formula & space group & case & method & remark & substitution energy [eV] \\
\hline
Zr-Pt-Al-Bi compound Zr₂Pt₂AlBi & Fdd2 & gold replacing platinum (AuPt), substituted fraction x = 1/8 & optB88-vdW & doubtful: it includes the strain energy of another functional's geometry & 1.99 \\
L12 Fe3Ga & Pm-3m & Pd substituting for Fe, 1 in 24 & DFT (PBEsol) & - & 0.01 \\
K2ZnSi2O6 & C2221 & S substituting for O (site 4 of 4), 1 in 24 & MACE-MPA-0 (machine-learned potential) & - & 3.00 \\
CuAg₂AsO₄ & P1 & gold replacing silver (AuAg) (8-fold site), substituted fraction x = 1/10 & MACE-MPA-0 (machine-learned potential) & - & 0.91 \\
L12 Pd₃Ti & - & cadmium replacing palladium (CdPd), substituted fraction x = 1/24 & PET-OMat-S (machine-learned potential) & - & 1.24 \\
CuBC₄N₄ & P4̄3m & zinc replacing nitrogen (ZnN), substituted fraction x = 1/16 & DFT (r2SCAN) & - & 5.19 \\
yttrium silicide (Y₅Si₃) & Fmmm & germanium replacing silicon (GeSi) (10-fold site), substituted fraction x = 1/12 & optB88-vdW & doubtful: it includes the strain energy of another functional's geometry & -0.39 \\
Zn₂SiO₄ & I4̄2d & carbon replacing silicon (CSi), substituted fraction x = 1/8 & r²SCAN+D3(BJ) & - & 6.11 \\